r²SCAN with HSE06 band edges predicts that N replacing S in Be$_2$SeS (I-42d, no. 122) (remark: further charges may be stable) has a transition level ε(-/0) measured from the VBM of 0.28 eV and a transition level ε(-/0) measured down from the CBM of 3.42 eV.